DFT results

## ZrAu(110) slab in P4/mmm, tetragonal, 10.7 Å thick layer
r2SCAN results
mean nearest-neighbor separation: 2.914 angstrom
distance between the top and bottom atomic planes of the slab: 8.712 angstrom
shortest interatomic distance: 2.891 angstrom

## chalcostibite copper antimony disulfide in Pnma, orthorhombic, ruthenium dopant on a copper site, 1 out of 8
HSE06 results
remark: doubtful: it includes the strain energy of another functional's geometry
ΔE_sub: 1.84 eV

## FrNaLiP in Pmn21, orthorhombic
PBEsol results
longitudinal sound speed in the polycrystalline material: 2.652 km s⁻¹
transverse elastic wave velocity in the polycrystal: 1.402 km s⁻¹
elastic Debye temperature θ_D: 152.9 K

## MgYAg in P-62m, hexagonal
BEEF-vdW results
formation energy from the elements: -0.26 eV atom⁻¹

## NaCeSe2 in R-3m, rhombohedral
HSE06 results
remark: doubtful: it includes the strain energy of another functional's geometry
formation energy from the elements: -2.12 eV atom⁻¹

## Ca2RuH6(111) slab in Fm-3m, cubic, 4.1 Å thick layer
r2SCAN+D3(BJ)-ATM results
surface formation energy: 0.71 J/m²

## Ba2Cu3O5 in Cmmm, orthorhombic
LDA results
DOS near E_F (about ±0.2 eV): 0.338 states/eV per atom

## Ta2NbVN4(11-20) slab in P-6m2, hexagonal, 7.2 Å thick layer
PBEsol results
vacuum work function: 4.25 eV

## Ta7Mo in C2/m, monoclinic
r2SCAN results
DOS near E_F (about ±0.4 eV): 1.159 states/eV per atom

## Ni8B3C in P422, tetragonal
r2SCAN results
cell volume per atom: 8.5 Å³ per atom

## CdAt2 in P-3m1, trigonal
r2SCAN+D3(BJ) results
hole effective mass (harmonic mean over directions): 0.557 mₑ

## Mo4Rh5Zn in P4/mmm, (110) surface, 5.8 Å film
r2SCAN results
surface formation energy: 2.88 J/m²

## Sr2Zn3Ga5 in P-4m2, neutral Sr vacancy, 30-atom cell
HSE06 results
DOS near E_F (about ±0.4 eV): 0.314 states/eV per atom

## Mn2Fe5Co in I4/mmm, tetragonal, aluminum dopant on a cobalt site, 1 out of 4
r2SCAN results
DOS near E_F (about ±0.4 eV): 0.807 states/eV per atom
spin polarisation near the Fermi level: -56.25 %
total magnetic moment per cell: 86.13 μB
maximum local spin moment: 3.337 μB

## Mg6MnFeO8 in P4/mmm, tetragonal, sulfur dopant on an oxygen site (next to 6 Mg), 1 out of 16
OFR2 results
DOS near E_F (about ±0.4 eV): 0.128 states/eV per atom
spin polarisation near the Fermi level: 96.48 %
total magnetic moment per cell: 2 μB
maximum local spin moment: 4.373 μB

## Nb2Pt3(001) slab in Immm, orthorhombic, 7.1 Å thick layer
r2SCAN results
surface formation energy: 2.58 J/m²

## Al6P2As3Sb in P3m1, trigonal, tellurium dopant on an arsenic site (site 3 of 3), 1 out of 12
PET-OMAD-S (machine-learned potential) results
ΔE_sub: 0.35 eV

## Sr2Sc2Bi2S(100) slab in I4/mmm, tetragonal, 9.7 Å thick layer
PBEsol results
surface formation energy: 0.69 J/m²

## K4CdBi2 in R-3m, rhombohedral
HSE06 results
formation energy from the elements: -0.43 eV atom⁻¹

## Mg5Y in R32, rhombohedral, neutral magnesium antisite on the yttrium site, calculated in a cell of 24 atoms
MGGAC results
DOS near E_F (about ±0.4 eV): 0.469 states/eV per atom

## ZnInGeN3 in P21, monoclinic, neutral zinc antisite on the germanium site, 36-site supercell, all Δμ = 0 relative to the elemental phases
r2SCAN results
E_f: 3.63 eV

## Sr3Au6Zn3AlGa2 in F222
PET-OMat-S (machine-learned potential) results
shear modulus (VRH average): 12.90 GPa
isotropic Young's modulus in the Voigt–Reuss–Hill (VRH) scheme: 36.21 GPa
highest Γ-point phonon frequency of the simulation cell: 228.8 1/cm
mixing energy relative to SrAu2ZnGa and SrAu2ZnAl in the I-4m2 structure: -1.463 meV atom⁻¹
ν_VRH: 0.403
longitudinal sound speed in the polycrystalline material: 2.970 km s⁻¹

## Au5Ag4 in I4/mmm, tetragonal
r2SCAN results
theoretical E_g: 0.00 eV

## La2Rh2Pd4B in P4/mmm, tetragonal
r2SCAN results
DOS near E_F (about ±0.4 eV): 0.185 states/eV per atom

## Y2ScRh3(101) slab in P4/mmm, tetragonal, 9.4 Å thick layer
r2SCAN results
vacuum work function: 3.02 eV

## TaWReS6, arsenic dopant on a sulfur site (next to 1 Re and 2 W) in a sheet, 1 out of 30
MACE-MPA-0 (machine-learned potential) results
ΔE_sub: 0.80 eV

## Sb4Te3 in R-3m, rhombohedral, sulfur dopant on a tellurium site (3-fold site), 1 out of 12
PBEsol results
theoretical gap between the highest occupied and lowest unoccupied levels: 0.000 eV

## CaPb2O2Cl2, neutral Cl vacancy in a sheet, 35-atom cell
HSE06 results
theoretical largest energy gap near the Fermi level: 2.612 eV
theoretical gap between the highest occupied and lowest unoccupied levels: 1.079 eV
total magnetic moment per cell: 1 μB
maximum local spin moment: 0.096 μB

## SrCaMnSe3 in Cmcm, Cl substituting for Se (6-fold site), 1 in 18
PBEsol results
remark: not the ground state
total magnetic moment per cell: 29 μB
maximum local spin moment: 4.015 μB

## VRuIr6 in P4/mmm, tetragonal
r2SCAN-L results
DOS near E_F (about ±0.4 eV): 0.937 states/eV per atom

## PtPd2Al in I4/mcm, (101) surface, 4.4 Å film
PBEsol results
vacuum work function: 5.18 eV

## Ti5ZnAl2 in C2/m, monoclinic, cadmium dopant on an aluminum site, 1 out of 8
r2SCAN+rVV10+SOC results
DOS near E_F (about ±0.4 eV): 0.945 states/eV per atom